Zr2TaRu6Zn3 (space group Cmmm) by PBEsol → electronic density of states near the Fermi level (within about 0.4 eV) 0.841 states/eV per atom, Voigt–Reuss–Hill shear modulus 88.44 GPa, Hill Young's modulus E_H 233.3 GPa, Poisson's ratio ν_H in the Hill approximation 0.319, polycrystalline P-wave velocity 5.522 km/s, polycrystalline shear wave velocity 2.846 km/s
AlNbZr (space group I4/mmm, #139) by r2SCAN+SOC → electronic density of states near the Fermi level (within about 0.4 eV) 0.786 states/eV per atom
MoHfSi4C6 (space group Pmm2, #25) by WC → electronic density of states near the Fermi level (within about 0.4 eV) 0.189 states/eV per atom
In3SbS2 (space group Fmmm, #69) by HISS+SOC → electronic density of states near the Fermi level (within about 0.4 eV) 0.254 states/eV per atom
InCu2Sc3 (space group P4/mmm, #123) by LDA → electronic density of states near the Fermi level (within about 0.4 eV) 0.903 states/eV per atom
Nb6C3N2 (space group C2/m) by PBEsol → electronic density of states near the Fermi level (within about 0.4 eV) 0.394 states/eV per atom, Voigt–Reuss–Hill shear modulus 158.7 GPa, Hill Young's modulus E_H 398.2 GPa, Poisson's ratio ν_H in the Hill approximation 0.255, polycrystalline P-wave velocity 7.759 km/s, polycrystalline shear wave velocity 4.450 km/s
InCdTi10 (space group C2/m, #12), under uniaxial strain of -3% in the [100] direction by LDA → electronic density of states near the Fermi level (within about 0.4 eV) 1.316 states/eV per atom, strain energy 2.265 meV per atom, uniaxial stress (+ tensile, − compressive) -1.304 GPa
ZnHfBi (space group P4/nmm) by r2SCAN → electronic density of states near the Fermi level (within about 0.4 eV) 0.411 states/eV per atom
In2AlAg3Pd3Pt3 (space group Cmm2, #35) by r2SCAN → electronic density of states near the Fermi level (within about 0.4 eV) 0.278 states/eV per atom, Voigt–Reuss–Hill shear modulus 45.87 GPa, Hill Young's modulus E_H 124.8 GPa, Poisson's ratio ν_H in the Hill approximation 0.360, polycrystalline P-wave velocity 4.081 km/s, polycrystalline shear wave velocity 1.906 km/s
MnPtRhTa (space group I-4m2, #119) by r2SCAN → electronic density of states near the Fermi level (within about 0.4 eV) 0.570 states/eV per atom, highest phonon frequency at q = 0 for the cell used in the calculation 224.8 cm-1, maximum spin magnetic moment on a single atom 3.937 Bohr magnetons
Ti4N (space group Pm-3m, #221) by HSE06 → electronic density of states near the Fermi level (within about 0.4 eV) 0.717 states/eV per atom
PtV3S3Se5 (space group P3m1, #156) by LDA → electronic density of states near the Fermi level (within about 0.4 eV) 0.629 states/eV per atom, spin polarization around the Fermi energy 40.38 %, maximum spin magnetic moment on a single atom 1.070 Bohr magnetons
Ti6Mn3TlIn2 (space group Cmmm) by HSE06 → electronic density of states near the Fermi level (within about 0.4 eV) 0.350 states/eV per atom
Cu4Ni2Sn3Sb3 (space group R32), +3% biaxial strain in the (11-20) plane, other dimensions held by optB88-vdW → electronic density of states near the Fermi level (within about 0.4 eV) 0.439 states/eV per atom
AlB2-type vanadium diboride (space group P6/mmm, #191) by TPSS → electronic density of states near the Fermi level (within about 0.4 eV) 0.389 states/eV per atom
SnAlV2Ta2 (space group C2/m, #12) by r2SCAN+D3(BJ) → electronic density of states near the Fermi level (within about 0.4 eV) 0.725 states/eV per atom, ΔH_mix relative to TaVSn (Imma) and TaVAl (Imma) -19.10 meV per atom